Simulation summary

With HISS, we obtain for O-deficient site (V_O) with added N close to the a-SiO2/a-InGaZnO4 interface (at a depth of 5.6 Å in amorphous SiO2 from interface 1) (remark: one site in one model; shallow levels aren't counted; the passivant doesn't stay bonded at the defect; includes a wider rearrangement of the stack; a more oxidized form may be more stable; a charge that is stable in HSE06 wasn't tried in r2SCAN; its depth differs with its charge) a stable defect charge at EF − EV = 0, with EV that of a-InGaZnO4 of 5 e and a stable charge state with the Fermi level at the conduction band minimum of a-InGaZnO4 of -1 e.